At the r2SCAN+rVV10 level, InSbGeTe4 (R3m) shows an E_f of -0.19 eV atom⁻¹.
According to PET-MAD-S 1.6+D3(BJ) (machine-learned potential), RhClI₂ (C2/m, monoclinic) has an E_f of -0.72 eV atom⁻¹.